compound	symmetry	functional	result	expt.
barium sulfate (BaSO₄)	I4₁/amd	HSE06+BSE	binding energy E_b of the lowest-energy direct exciton 1.083 eV; refractive index at 589 nm including excitonic effects 1.714	BaSO4 (Pnma): refractive index = 1.64 (pigment)
AlSr₂O₃H	I4mm	HSE06+BSE	binding energy E_b of the lowest-energy direct exciton 0.640 eV; lowest optically allowed excitonic transition energy 5.237 eV; refractive index at 589 nm including excitonic effects 2.047	-